Simulation summary

We ran r²SCAN+rVV10 on tetragonal ThMn2LaTe8 (P4mm, tetragonal) and found that its bulk elastic modulus is 31 GPa.

When tetragonal Al6Au2Pt (I4/mmm, tetragonal) is calculated with DFT-r2SCAN, the cell volume per atom is 17.8 Å³/atom.

When tetragonal Re4Mo5W3Ti2 (P4/mmm, tetragonal) is calculated with DFT-PBEsol, the bulk elastic modulus is 294 GPa.

We ran Boltzmann equation in r²SCAN+U on alpha-VO5S (P4/n, tetragonal) (temperature: 300) (remark: without scattering by spins) and found that its r2SCAN+U BTE lattice thermal conductivity κ_lat at 300 K, averaged over x, y and z is 8.45 W/m-K, its lattice thermal conductivity along the least conductive direction at 300 K (r2SCAN+U) is 4.06 W/m-K and its r2SCAN+U anisotropy ratio (max/min) of the lattice thermal conductivity at 300 K is 2.6.

We ran DFT-HSE06 on GdAu3O6 (P-3m1) (remark: the magnetic order is undecided) and found that its largest local moment is 6.88 μ_B, its saturation magnetisation μ_0M_s is 0.56 T and its FM stabilisation energy against the most favourable competing order is 0.0 meV per magnetic atom.

When tetragonal Bi8SnSe (I4, tetragonal) is calculated with r²SCAN+rVV10, the bulk elastic modulus is 40 GPa.

We ran DFT-HSE06 on monoclinic CrSiP2ON5 (Cm, monoclinic) and found that its calculated band gap E_g is 3.92 eV.

We ran DFT-r2SCAN on cubic InPtTiLi (F-43m, cubic) and found that its bulk elastic modulus is 115 GPa.

We ran r²SCAN+rVV10 on rhombohedral HfNH (R-3m, rhombohedral) and found that its net magnetization is 0.00 μB per atom.

When cubic Mg2LaLi(210) (F-43m, cubic) is calculated with DFT-r2SCAN, the work function Φ is 2.99 eV.

We ran r²SCAN+rVV10 on hexagonal HfCl2 (P6_3/mmc, hexagonal) (temperature: 300) and found that its r2SCAN BTE lattice thermal conductivity along c at 300 K is 1.62 W/m-K.

When monoclinic Li13I17 (C2, monoclinic) is calculated with r²SCAN+D4, the net magnetization is 0.00 μB per atom.

We ran DFT-r2SCAN on monoclinic AgRb3 (P2_1/m, monoclinic) (wavelength: 633, thickness: 10) and found that its a* value is 5, its b* is 1, its C* is 5, its solar absorptivity of a planar surface is 43 %, its T_vis (daylight, 10 nm thick film) is 78 % and its width of the photon-energy interval showing hyperbolic behaviour is 0.00 eV.

We ran DFT-r2SCAN on the (01-13) surface of TlCoTe2 (P-3m1) and found that its work function Φ is 4.16 eV.

When Y3Te4 (R-3m) is calculated with r²SCAN, from the Fermi surface, the average plasma frequency (r2SCAN) is 2.52 eV.

We ran DFT-r2SCAN on hexagonal WBaSiN4 (P6_3, hexagonal) (temperature: 300) and found that its maximum over directions of the r2SCAN lattice thermal conductivity (LTC) at 300 K is 2.90 W/m-K, its average lattice thermal conductivity κ_L at 300 K without isotope scattering (Boltzmann transport equation, r2SCAN) is 1.76 W/m-K, its r2SCAN BTE 4ph share of heat-carrying phonon scattering at T = 300 K is 22.7 %, its phonon mean free path at which the normalized cumulative κ_L reaches 0.5 (BTE with r2SCAN, T = 300 K) is 2.0 nm, its lattice thermal conductivity along the a axis at 300 K from the Boltzmann transport equation with r2SCAN is 1.18 W/m-K and its r2SCAN lattice thermal conductivity κ_L in the b direction at 300 K from the phonon Boltzmann equation is 1.18 W/m-K.

When orthorhombic Bi2SnNa3 (Imma, orthorhombic) is calculated with r²SCAN+rVV10, the minimum plasma energy over polarizations is 2.30 eV, the intermediate-to-maximum principal plasma frequency ratio is 0.96, the solar absorptivity of a planar surface is 36 %, the T_vis (daylight, 10 nm thick film) is 45 %, the plasmonic quality factor −ε_1/ε_2 at 1064 nm is 0.00 and the reflectivity at 1064 nm is 68 %.

We ran DD-r²SCANH with spin-orbit coupling on orthorhombic Li2Ge2S5 (Pmm2, orthorhombic) and found that its DD-r²SCANH E_g(min. direct) − E_g(fundamental) is 0.00 eV.

We ran DFT-r2SCAN on trigonal Hf3ScNi3TlTe8 (P3m1, trigonal) and found that its G-modulus is 15 GPa and its Young modulus is 37 GPa.

When orthorhombic GaAgTeS (Pna2_1, orthorhombic) (temperature: 900, bands: hse06, carriers: electrons, doping: 19) is calculated with strained cells' levels (r²SCAN, without spin-orbit coupling), the deformation potential constant E_1 for electrons is 6.2 eV.

When rhombohedral Ni3SiO6 (R3, rhombohedral) is calculated with r²SCAN+U, the net magnetization is 0.40 μB per atom.

We ran DFT-r2SCAN on InGaF6 (Pn-3) and found that its cell volume per atom is 13.9 Å³/atom.

When tetragonal MoZnO2 (P4_2/mmc, tetragonal) is calculated with r²SCAN+U, the bulk elastic modulus is 137 GPa.

When tetragonal V2Ti3AlN3 (P4/mmm, tetragonal) is calculated with DFT-r2SCAN, the cell volume per atom is 11.3 Å³/atom.

We ran DFT-r2SCAN on the (001) surface of NaPtAlO4 (Imma) and found that its surface energy is 1.32 J/m^2.

We ran r²SCAN, for the best-conducting or the mean polarisation on NaMgPb (P4/nmm) and found that its first plasmon energy E_p (best-conducting or mean polarisation) is 1.83 eV.

We ran DFT-HSE06 on rhombohedral S (R-3, rhombohedral) and found that its calculated direct band gap is 3.02 eV.

When tetragonal RhLi4 (I4/m, tetragonal) is calculated with DFT-PBEsol, the ρ_calc is 2.90 g/cm3 and the N(E_F) is 0.50 per eV per atom.

When rhombohedral In3ScNa2K2O8 (R-3m, rhombohedral) is calculated with DFT-r2SCAN, the ρ_calc is 5.03 g/cm3, the signed distance to the hull of all other phases (positive above) is 22 meV per atom and the cohesion energy is 4.50 eV/atom.

When orthorhombic HgKCsGe (Pnma, orthorhombic) is calculated with r²SCAN+rVV10, the formation energy from the elements is -0.25 eV/atom.

When cubic TaF3 (Pm-3m, cubic) is calculated with r²SCAN+rVV10, from the Fermi surface, the mean plasma frequency is 2.91 eV.

We ran r²SCAN's bands fitted to HSE06's (with spin-orbit coupling) on Li2CdCl4 (P4122) (temperature: 600, bands: hse06, carriers: electrons, doping: 19) and found that its HSE06+SOC band gap of the bands used is 5.50 eV.